Computed values

Crystal & Symmetry & System & Theory & Result & lab value \\
\hline
FeLaRuSi₂ & I4̄m2 & Y-for-La substitution (Y_La), sublattice concentration 1/5 & r2SCAN meta-GGA & a-axis length 4.127 Å; length of lattice vector c 9.860 Å; average of the 18 shortest interatomic distances from the doping site 3.241 Å; change in average atomic volume -1.743 % & - \\
NiSi2 & Fm-3m & - & r2SCAN meta-GGA & a-axis length 5.384 Å; mass per unit volume 4.889 g/cc; average nearest-neighbor distance 2.331 Å; minimum nearest-neighbour distance 2.331 Å & a = 5.395 Å (fluorite), density = 4.8 g/cm³ (cubic, calculated from X-ray lattice constants) \\
S₅Se₅Sn₃Zr₂ & P3m1 & P-for-S substitution (P_S) (site 3 of 5), sublattice concentration 1/15 & r²SCAN+D3(BJ) & a-axis length 3.745 Å; length of lattice vector c 29.86 Å; average of the 3 shortest interatomic distances from the doping site 2.595 Å; change in average atomic volume -1.164 % & - \\
Ag₂Cu & P3̄m1 & Au-for-Ag substitution (Au_Ag) (site 2 of 3), sublattice concentration 1/24 & r2SCAN meta-GGA & a-axis length 2.831 Å; length of lattice vector c 20.09 Å; average of the 12 shortest interatomic distances from the doping site 2.874 Å; change in average atomic volume 0.083 % & - \\
Sc2Sb2S3Se3 & R3m & Cl substituting for S (site 1 of 3), 1 in 12 & r²SCAN+D3(BJ) & a-axis length 3.864 Å; length of lattice vector c 55.84 Å; average of the 3 shortest interatomic distances from the doping site 2.655 Å; change in average atomic volume 0.106 % & - \\
CrNiPt₂ & I4̄m2 & Au-for-Ni substitution (Au_Ni), sublattice concentration 1/8 & DFT (PBEsol) & a-axis length 3.735 Å; length of lattice vector c 7.704 Å; average of the 12 shortest interatomic distances from the doping site 2.725 Å; change in average atomic volume 1.755 % & - \\
zinc blende AsIn & - & Mn-for-In substitution (Mn_In), doped with 6.25% manganese & r2SCAN meta-GGA & a-axis length 6.082 Å; average of the 4 shortest interatomic distances from the doping site 2.507 Å; change in average atomic volume -1.310 % & - \\
Mg2FePd9 & P4/mmm & - & r2SCAN meta-GGA & a-axis length 3.905 Å; length of lattice vector c 11.73 Å & - \\
Al₃As₂GaN₂ & P3m1 & Te-for-As substitution (Te_As) (next to 4 Al), sublattice concentration 1/8 & r2SCAN meta-GGA & a-axis length 3.597 Å; length of lattice vector c 11.88 Å; average of the 4 shortest interatomic distances from the doping site 2.566 Å; change in average atomic volume 2.499 % & - \\
GaIrS & Pmn2₁ & - & r2SCAN meta-GGA & a-axis length 2.924 Å; cell length b 5.437 Å; length of lattice vector c 6.149 Å & - \\
MgLa2TiO6 & P21/c & C substituting for O (site 3 of 3), 1 in 24 & r2SCAN meta-GGA & a-axis length 5.593 Å; cell length b 5.623 Å; length of lattice vector c 9.685 Å; average of the 2 shortest interatomic distances from the doping site 2.131 Å; change in average atomic volume 1.333 % & - \\
Au₂MgSn & P4/mmm & - & r2SCAN meta-GGA & a-axis length 3.578 Å; length of lattice vector c 6.082 Å & - \\